Li₄SrAs₂ (No. 166)
functional: PET-MAD-S 1.6 (machine-learned potential)
Voigt–Reuss–Hill shear modulus: 33.54 GPa
polycrystalline Young's modulus (Hill): 78.14 GPa
single-crystal elastic constant C11: 96.14 GPa
single-crystal elastic constant C12: 15.98 GPa
single-crystal elastic constant C13: 9.83 GPa
single-crystal elastic constant C33: 87.12 GPa

Sc₄InGaN₂ (No. 187)
functional: BEEF-vdW
calculated Eg: 0.00 eV